According to transition-state theory on rev-vdW-DF2//r2SCAN+rVV10, the reaction [C6H5S]* + HfCp(NMe2)3 → NMe2* + [C6H5S]Hf(C5H5)(NMe2)2 (HfCp(NMe2)3 = (cyclopentadienyl)tris(dimethylamido)hafnium) at a full inhibitor layer of benzenethiol (bound by PhSH → C6H5S* + ½ H2; 5.4 per nm²) on clean (111) facet of Cu (1.48 nm² cell, gas at 10 Pa) (remark: not checked against measurements; a surface atom is drawn up, over an unknown barrier; an inhibitor lifts off the surface, over an unknown barrier; from a constrained structure, not a true saddle; the product can fall back, so it assumes a further step that takes 1 s; with estimated vibrations) has a log₁₀ of the net reaction rate per surface site (s⁻¹) at 150 °C, side reactions ignored of -20.3, a log₁₀ of the net reaction rate per surface site (s⁻¹) at 250 °C, side reactions ignored of -16.3 and a log₁₀ of the net reaction rate per surface site (s⁻¹) at 350 °C, side reactions ignored of -13.3.
At the r2SCAN meta-GGA level, a Ga atom (bonded to 4 O; 3.87 Å from the defect) at an O vacancy holding two H (charge 0; as two H on metals; the missing O was bonded to 2 In and 1 Ga; nearest metals In at 1.8 Å, Ga at 1.8 Å, In at 2.3 Å, Ga at 3.1 Å and Ga at 3.2 Å) in amorphous multicomponent oxide with In, Ga and Zn cations in a mole ratio of 1:3:2 (remark: such values missed their lab check; a learned potential made the glass; the sign means little, as η is near 1) shows a ⁷¹Ga NMR quadrupolar coupling parameter C_Q of -19.1 MHz and a quadrupolar asymmetry parameter ηQ of 1.
According to RPBE on rescaled PBEsol geometries, silver as a solute on the (111) face of Ni in Fm-3m (unreconstructed, with the B step (close-packed, with a triangular microfacet), on the vicinal (332) surface with terraces 11.3 Å wide, one Ag per 7.3 Å of step, with Ag as an adatom on the terrace, in an fcc hollow) has an Ag site moment, m(Ag) of 0.0 μ_B.
At the r2SCAN+rVV10 level, Ru(0001) with Ta in a quarter of its top layer (remark: the added element's arrangement is assumed) shows a d-band centroid of outermost-layer Ru measured from the Fermi level of -1.41 eV and a d-band centroid of outermost-layer Ta measured from the Fermi level of 0.66 eV.
According to BEEF-vdW on rev-vdW-DF2 geometries, an ordered monolayer of the thiol C6HF5S (R-SH → RS* + H*, R = pentafluorophenyl, H* on a surface anion) on adsorbate-free monoclinic HfO2(-111) surface (2.29 molecules per nm², 1 per cell) (remark: this kind of calculation missed its lab check; such changes were mostly too negative) has a WF shift vs. uncoated substrate (flat-band vacuum-level step) of 0.28 eV.
At the PBEsol on r2SCAN+rVV10 geometries level, rutile TiO2 with 1 Lu_Ti and 1 H_i per 8-f.u. cell (lowest arrangement found, stress-free, space group P1, the ideal rutile cell's axes a ≤ b) (remark: not checked against measurements) shows an avg. O Born effective charge (BEC, aa component) of -2.80 e, a ⟨Z*bb⟩ of O of -2.85 e, a mean oxygen Born dynamical charge along c of -3.30 e, an avg. H Born effective charge (BEC, aa component) of 0.84 e, a ⟨Z*bb⟩ of H of 0.47 e and a mean hydrogen Born dynamical charge along c of 0.37 e.
According to ωB97M-V//ωB97X-D3(BJ), the dissociation of SrCl⁻ into Sr and Cl⁻ in the gas phase (remark: not checked against measurements) has a D(0 K) of 1.74 eV.
At the r2SCAN+rVV10 level, wurtzite Al0.67Sc0.33N with Ga on 16.7% of the cation sites ((0001) film at -2% biaxial strain, one quasi-random Al24Sc16Ga8N48 cell, single domain) (remark: this method missed its lab check) shows a piezoelectric strain coefficient d33,f of a clamped thin film, normal to the film plane of 6.02 pm/V.